First-principles data

- Os2CuAu2Al3 in P4/mmm: PBEsol formation energy -0.33 eV/atom
- Y2OsBr2 in No. 160, no spin: rev-vdW-DF2 volume 27.1 Å³/atom